First-principles data

A neutral missing Nb atom (site 3 of 3) in monoclinic Hf3TaNb3C7 (space group Cm) (relative to the pure elements, supercell of 42 atoms) was studied in r²SCAN, where its formation enthalpy equals 7.30 eV.
Within r2SCAN+rVV10, a neutral interstitial O atom in rhombohedral BaGa (space group R-3m) (Ba-rich limit, 28-atom supercell) is found to have a formation enthalpy of -4.19 eV.
Within r2SCAN+D3(BJ)-ATM, a neutral O vacancy in a sheet of ZrP2O6F2 (33-atom cell, from the pure elements) is found to have a formation enthalpy of 4.69 eV.
Within GGA-PBEsol, a neutral Se vacancy (next to 2 Ba and 4 Ca) in Ba3CaSe4 (space group P4/mmm) (32-atom cell, from the pure elements) is found to have a formation enthalpy of 4.08 eV.
A neutral missing Pd atom (11-fold site) in hexagonal Pd5AgSn3 (space group P63/mcm) (relative to the pure elements, supercell of 36 atoms) was studied in PET-OMAD-S (machine-learned potential), where its formation enthalpy equals 0.73 eV.
A neutral missing Sb atom (site 1 of 3) in rhombohedral In7GaAs5Sb3 (space group R3m) (relative to the pure elements, supercell of 48 atoms) was studied in r²SCAN, where its formation enthalpy equals 2.01 eV.
Within MS1, a neutral Pd interstitial in CaYPd5Si2 (space group P4/mmm) (36-atom cell, from the pure elements) (remark: doubtful: it includes the strain energy of another functional's geometry) is found to have a formation enthalpy of 1.81 eV.
A neutral missing Ti atom (site 1 of 2) in hexagonal Ti4AlC2S (space group P-6m2) (relative to the pure elements, supercell of 32 atoms) was studied in optB88-vdW (remark: doubtful: it includes the strain energy of another functional's geometry), where its formation enthalpy equals 4.66 eV.
A neutral Ag vacancy in AgCu7 (space group P2/m) (32-atom cell, Cu-rich) was studied in PET-OMat-S (machine-learned potential), where its formation enthalpy equals 0.97 eV.
Within WC, a neutral missing Al atom (site 3 of 3) in tetragonal MgY2Pd3Al4 (space group P-4m2) (relative to the pure elements, supercell of 30 atoms) (remark: doubtful: it includes the strain energy of another functional's geometry) is found to have a formation enthalpy of 0.64 eV.
Within HSE, a neutral Si vacancy (next to 2 C) in GeSiC (space group Cm) (36-atom cell, from the pure elements) (remark: doubtful: it includes the strain energy of another functional's geometry) is found to have a formation enthalpy of 2.94 eV.
A neutral interstitial C atom in cubic V15Rh (space group Pm-3m) (V-rich limit, 32-atom supercell) was studied in SG4 (remark: doubtful: it includes the strain energy of another functional's geometry), where its formation enthalpy equals -0.83 eV.
Within r²SCAN, a neutral missing Y atom (next to 8 Al, 2 Y and 4 Zn) in orthorhombic Y2ZnAl3 (space group Fmmm) (relative to the pure elements, supercell of 36 atoms) (remark: doubtful) is found to have a formation enthalpy of 3.27 eV.
A neutral W vacancy (site 3 of 3) in VW5N6 (space group P-6m2) (48-atom cell, from the pure elements) was studied in SCAN+rVV10 (remark: doubtful: it includes the strain energy of another functional's geometry), where its formation enthalpy equals -1.31 eV.
Within MACE-MPA-0+D3(BJ) (machine-learned potential), a neutral O vacancy (site 10 of 10) in TaNb3O10 (space group P1) (28-atom cell, from the pure elements) is found to have a formation enthalpy of 5.09 eV.
Within r2SCAN+rVV10, a neutral Al self-interstitial in tetragonal LaMn2Al2C (space group P4/mmm) (relative to the pure elements, supercell of 24 atoms) (remark: doubtful) is found to have a formation enthalpy of 1.53 eV.
A neutral interstitial H atom in tetragonal RuNi6Zn (space group P4/mmm) (relative to the pure elements, supercell of 32 atoms) was studied in HSE (remark: doubtful: it includes the strain energy of another functional's geometry), where its formation enthalpy equals -0.31 eV.
A neutral N self-interstitial in hexagonal Ta2Nb4CN5 (space group P-6m2) (relative to the pure elements, supercell of 48 atoms) was studied in PET-OMat-S (machine-learned potential), where its formation enthalpy equals 2.94 eV.
Neutral Mg on the Y site in rhombohedral SrMg9Y2 (space group R-3m) (relative to the pure elements, supercell of 48 atoms) was studied in GGA-PBEsol, where its formation enthalpy equals 0.31 eV.
Within GGA-PBEsol, neutral Sc on the In site in tetragonal ScIn (space group P4/mmm) (Sc-rich limit, 32-atom supercell) is found to have a formation enthalpy of -0.09 eV.
Within DFT-LDA, a neutral missing Sb atom (2-fold site) in orthorhombic Sb2SeTe2 (space group Pnma) (relative to the pure elements, supercell of 40 atoms) (remark: doubtful: it includes the strain energy of another functional's geometry) is found to have a formation enthalpy of 1.59 eV.
Within SevenNet-l3i5 (machine-learned potential), a neutral N vacancy (site 6 of 6) in ScGa2Al3N6 (space group P3m1) (36-atom cell, from the pure elements) is found to have a formation enthalpy of 4.18 eV.
A neutral missing Cr atom in hexagonal Ta2CrB6 (space group P6/mmm) (relative to the pure elements, supercell of 36 atoms) was studied in SevenNet-0 (machine-learned potential), where its formation enthalpy equals 1.17 eV.
A neutral missing Y atom (site 4 of 4) in monoclinic YAM (Y4Al2O9) (space group P21/c) (relative to the pure elements, supercell of 60 atoms) was studied in GGA-PBEsol, where its formation enthalpy equals 14.41 eV.